DFT results

With PBEsol ΔSCF on r2SCAN+rVV10 geometries, we obtain for a Si atom (in C6H16NSi; bonded to 2 H and N, and to 3 Mo of the surface) of reacted SiH3(NiPr2) (split into C6H16NSi (on Mo) and H (on Mo)) on bare Mo(110) surface (at a coverage of 0.89/nm²) (remark: its lab check passed, but had no case like this; other products may be lower) a Si 2p3/2 binding energy (referenced to the Fermi level, calibrated to one measured line) of 100.01 eV. With r2SCAN on r2SCAN+rVV10 geometries, we obtain for a surface Al atom (bonded to H and 3 O; 0.6 Å above the adsorbate-free surface's top heavy atom) beside reacted AlHMe2 (split into CH3Al (on O), H (on Al) and CH3 (on Al)) on bare (0001) surface of α-Al2O3 (at a coverage of 0.73/nm²) (remark: other products may be lower) a Bader atomic charge q(Al) in the electronic ground state of 2.41 e and a Q_Bader of Al (final state, incl. core-hole charge) of 2.74 e. Calculations on an unsupported (010) nanosheet comprising 3 cationic layers of orthorhombic Pca21-ZrO2 (polar axis ∥ c, adsorbate-free) with one-shot HSE06 on r2SCAN+rVV10 orbitals and geometries (remark: not checked against measurements; it may have no barrier to the lower form; only metastable) yield a surface energy per unit area (mean of both faces) of 2.01 J/m^2 and an energy with respect to the bulk monoclinic (P21/c) phase of 1183.8 meV per cation. With HSE06, we obtain for a W dopant on a Hf site (W(Hf)) in monoclinic HfO2 (P2_1/c) (charge -1, spin 3/2, about C1 symmetry, nucleus: O with 2 Hf at 2.03 to 2.11 Å and 1 W at 2.11 Å, 2.11 Å from the atom with the most spin) a p contribution to the site's PAW-sphere spin magnetisation of 0.012 electrons. Calculations on aqueous [MoO2F3(OH)]³⁻ (distorted octahedral, doublet) with ωB97M-V/SMD//B3LYP-D4 with no outer waters yield a smallest Wiberg bond order among the Mo–F bonds of 0.30, a largest Mo–F Wiberg bond order of 0.37, a smallest Mo–O(oxo) WBI of 1.39, a maximum molybdenum–oxo bond order (Wiberg) of 1.50 and a Mo–hydroxido Wiberg BO of 0.54. With HSE06, we obtain for Bi on Si's site next to a vacancy of Si in diamond cubic Si (Fd-3m) (in the lowest form on its migration path) (remark: the same calculation in r2SCAN missed its lab check) a P_min (q = -1, EF at VBM), lowest principal value of the elastic dipole tensor Pij (P > 0 for expansion) of -1.6 eV, a middle principal elastic dipole moment at charge -1, Fermi level at VBM (sign convention: positive expands the crystal) of -1.6 eV and a maximum eigenvalue of the elastic dipole tensor Pij for q = -1 and EF = E_VBM (positive = expansive) of -0.4 eV. With r2SCAN+rVV10, we obtain for a surface Cu atom (bonded to 9 Cu, and to N of the adsorbate; 0.2 Å above the adsorbate-free surface's top heavy atom) beside intact adsorbed HNMe2 on bare Cu(111) surface (at a coverage of 1.14/nm²) a min. Cu-Cu bond distance of 2.55 Å, a longest Cu-Cu bond distance of 2.62 Å and a Cu(surface)-N(adsorbate) bond distance of 2.12 Å. With LAK on r2SCAN geometries, we obtain for an O atom (bonded to 1 In, 1 Ga and 1 Zn at 1.84 to 2.09 Å) (the higher in coupling of 2 such) in InGaZnO4 (amorphous, low density, 4.75 g/cm³) (pristine, quenched model 2) (remark: such values missed their lab check; a learned potential made the glass) a ¹⁷O C_Q of 3.90 MHz. Calculations on an In atom (bonded to 6 O at 2.12 to 2.62 Å) in amorphous ternary oxide containing indium and zinc in a mole ratio of 1 to 1 (pristine, quenched model 3) with HSE06 on r2SCAN geometries (remark: such values missed their lab check, which had only other elements; a learned potential made the glass) yield a C_Q (e²qQ/h) of ¹¹⁵In of -235 MHz. With transition-state theory on rev-vdW-DF2//r2SCAN+rVV10, we obtain for the reaction HfI4 → HfI4* (between the inhibitors) at a full inhibitor layer of bis(dimethylamino)dimethylsilane (bound by SiMe2(NMe2)2 → SiC4H12N* + C2H6N*; 1.3 per nm²) on pristine W(110) (cell footprint 1.48 nm², gas pressure set to 10 Pa) (remark: not checked against measurements; from a constrained structure, not a true saddle; the inhibitors move aside, over an unknown barrier; the top may be a constrained point on the way into the layer; with estimated vibrations) a log10 of the net rate per site in s⁻¹ at 150 °C, for this reaction in the absence of competing ones of -11.3, a log10 of the net rate per site in s⁻¹ at 250 °C, for this reaction in the absence of competing ones of -9.3 and a log10 of the net rate per site in s⁻¹ at 350 °C, for this reaction in the absence of competing ones of -7.9. With HSE06 ΔSCF on r2SCAN geometries, we obtain for the nearest metal to an H on metal at an O vacancy holding one H (charge -1; with two electrons trapped on metals) in amorphous ternary oxide containing indium and gallium in a mole ratio of 1 to 2 (remark: not checked against measurements; a learned potential made the glass; without the cell's charged background, about 0.2 eV higher per unit of positive charge; some sites may ionize in a larger cell; most sites are probably less stable than at charge +1) a mean Ga 2p core-level binding-energy shift over 4 Ga sites (relative to the Ga mean in the defect-free film) of -0.22 eV, a minimum Ga 2p core-level binding-energy shift over 4 Ga sites (relative to the Ga mean in the defect-free film) of -0.56 eV and a Ga 2p binding energy minus its mean over Ga atoms in the defect-free film, highest of 4 sites where the atom in question is Ga of 0.11 eV. With PBE0-D3(BJ)//ωB97X-D3(BJ), we obtain for dissociative electron attachment to gas-phase BF2(NH2) forming NH2⁻ and BF2 (remark: not checked against measurements) a 0 K thermochemical threshold energy of 5.15 eV. Calculations on the recoil ejection of GeH2 from the surface of hydrogen-terminated Si0.5Ge0.5 (100)-(2×1) with singly capped dimer atoms, modified by adding 3.3 × 10¹⁴ cm⁻² of HF (GeH2 launched as a whole with 6.368 eV along the outward normal, its Ge having 2 bonds to surface Si and lying 3.16 Å below the outermost atom, 1.22 nm² surface cell, T = 0 K, single trajectory) with r2SCAN molecular dynamics yield a Δz(GeH2, t = 13.3 fs) of 0.53 Å, a Δz(GeH2, t = 28.3 fs) of 1.04 Å, a Δz(GeH2, t = 46.3 fs) of 1.53 Å, a Δz(GeH2, t = 74.8 fs) of 2.01 Å, a Δz(GeH2, t = 141.7 fs) of 2.5 Å and a Δz(GeH2, t = 222.34 fs) of 3 Å. With HSE06, we obtain for a Si–H defect pair (Si(B)–H(i)) in cubic BN (lowest-energy configuration for each charge state) (remark: not checked against measurements) a minimum principal component of the elastic dipole tensor for q = 0 (positive = expansive) of 18.7 eV, an intermediate eigenvalue of the elastic dipole tensor in charge state 0 (positive for lattice expansion) of 26.8 eV and a largest principal value of the elastic dipole tensor in charge state 0 (positive for lattice expansion) of 26.8 eV. Calculations on tetrakis(dimethylamido)zirconium adsorbed on amorphous SiO2 surface bearing 4.1 OH groups per nm² (cell footprint 1.45 nm², gas pressure set to 10 Pa) with transition-state theory on r2SCAN+rVV10 (remark: not checked against measurements; one patch of a glass that a learned potential made; the slab has a lower form) yield a log10 of the equilibrium site occupancy (fraction of sites) by the intact molecule at 250 °C, neglecting reactions of -4.5. With r2SCAN-D4//ωB97X-D3(BJ), we obtain for the gas-phase dissociative electron attachment e⁻ + ClNO2 → ClNO + O⁻ (remark: not checked against measurements) a 0 K thermochemical threshold energy of 1.80 eV. With r2SCAN, we obtain for fcc Rh(111) with one adsorbed Rh atom per cell (100 Å² surface cell) (remark: not checked against measurements) a k∥-conserving fraction of electron reflection of 0.64 and an interband reflection fraction for electrons of 0.41. With r2SCAN ΔSCF on HSE06 geometries, we obtain for a Hf atom (bonded to 5 O at 2.04 to 2.21 Å and 1 Si at 2.93 Å; 1.9 Å from the defect's centre; 2.5 Å into the amorphous HfO2 from the interface) at an O vacancy (charge 0; 0.9 Å into the amorphous HfO2 from the interface) in a stack of (001)Si/HfO2 structure (remark: atoms' shifts narrowly missed their lab check; one small model of the interface; the frozen core made Hf's shifts 21% too large in test molecules) a ΔEB(Hf 4f) relative to the same atom in the defect-free system of -0.21 eV. Calculations on the reaction Al(acac)* + 2 F* → Al vacancy + AlF2(acac)(g) at a top Al atom (originally bonded to 5 F) on (11-20) surface of α-AlF3 (1.39 nm² supercell) with HSE06-D3(BJ)//r2SCAN+rVV10 (remark: not checked against measurements) yield a ΔE_des of the etch product of 4.23 eV. With PBEsol + Boltzmann transport with a constant relaxation time, we obtain for γ-TiH (P4_2/mmc) (relaxed using the r2SCAN functional) (remark: the same calculation in r2SCAN missed its lab check on Hall coefficients for a constant mean free path; the lattice has imaginary phonons at 295 K in one or more functionals; a component's sign depends on the scattering that is assumed; so anisotropic that a polycrystal's value can lie far from the mean) an ordinary Hall coefficient for B ∥ a and ωcτ ≪ 1 at 295 K (RH < 0 for electrons) of -1.29 ×10⁻¹⁰ m³/C, a low-field ordinary Hall coefficient RH at 295 K for B ∥ c of -0.458 ×10⁻¹⁰ m³/C and a low-field ordinary Hall constant at 295 K, averaged over field directions (positive if hole-like) of -1.01 ×10⁻¹⁰ m³/C. With r2SCAN, we obtain for an O atom (bonded to 3 Ga; 3.41 Å from the defect) at interstitial H (charge -1; as a hydroxyl; nearest metals Ga at 2.4 Å, Ga at 2.4 Å, Ga at 2.5 Å, In at 2.7 Å and In at 2.9 Å) in amorphous mixed oxide of indium, gallium and zinc in the atomic proportions 1:4:1 (remark: such values missed their lab check; a learned potential made the glass; metals trap two of the electrons, and in HSE06 such forms are almost never as stable as charge +1; includes a lasting rearrangement of the glass) a ¹⁷O C_Q of 4.43 MHz and a quadrupolar asymmetry of 0.72. With r2SCAN+rVV10//rev-vdW-DF2, we obtain for the reaction CH2CCC* → CH2C* + C2* on Ru(10-15) (remark: the same calculation in rev-vdW-DF2 missed its lab check) an activation barrier relative to the adsorbed reactant of 0.96 eV. Calculations on an isolated Zr⁰–Au⁰ atom pair (unrestricted formalism, lowest electronic state obtained) with scalar-relativistic r2SCAN yield an expectation value of S² at a separation of 1.4 Å of 3.76, an expectation value of S² at a separation of 1.5 Å of 3.76, an expectation value of S² at a separation of 1.6 Å of 3.76, an expectation value of S² at a separation of 1.8 Å of 3.76, an expectation value of S² at a separation of 2 Å of 3.76 and an expectation value of S² at a separation of 2.2 Å of 3.76. Calculations on gaseous MoO2Cl (name: chlorodioxomolybdenum) with ωB97M-V without VV10//ωB97X-D3(BJ) yield a magnitude of the dipole moment of 1.96 D.